DFT results

With PBEsol ΔSCF on HSE06 geometries, we obtain for an added Sn atom (bonded to 6 O at 1.92 to 2.28 Å; 2.3 Å into the amorphous InGa3Zn2O8 from the interface) at Sn on Ga's site with added H (charge +2; 2.3 Å into the amorphous InGa3Zn2O8 from the interface) in a stack of amorphous HfO2 on amorphous InGa3Zn2O8 (remark: atoms' shifts narrowly missed their lab check; one small model of the interface; includes a wider rearrangement of the stack; atoms move off their sites) a Sn 3d5/2 BE vs. amorphous InGa3Zn2O8 VBM (calibrated to one measured line) of 485.02 eV.
Calculations on a Sn atom (bonded to 4 Cl, and to Ir of the surface) of intact adsorbed SnCl4 on Ir(111) with one fcc-bound O atom per four top-layer Ir atoms (2×2 periodicity) (coverage 0.98 per nm²) with r2SCAN ΔSCF on r2SCAN+rVV10 geometries (remark: its lab check passed, but had no case like this; its calibration, in a metal, may not carry over; at best metastable, as a reacted form is lower) yield a Sn 3d5/2 binding energy (referenced to the Fermi level, calibrated to one measured line) of 485.84 eV.
With HSE06 ΔSCF on r2SCAN+rVV10 geometries, we obtain for a Sn atom (in C4H13N2OSn; bonded to 2 N and O, and to 3 O of the surface) of the adsorbed product of the step O-Sn(NMe2)3* + H2O → O-Sn(NMe2)2(OH)* + HNMe2 (earlier: Sn(NMe2)4 binds at O-H and loses NMe2 as HNMe2) on hydroxylated β-Ga2O3(010) surface with 5.8 terminal and 5.8 bridging OH groups per nm² (coverage 0.73 per nm²) (remark: its lab check passed, but had no case like this; its calibration, in a metal, may not carry over; the product may have lower forms) a binding energy Eb of the tin 3d5/2 level with respect to the vacuum level of the surface without adsorbates (calibrated to one measured line) of 491.86 eV.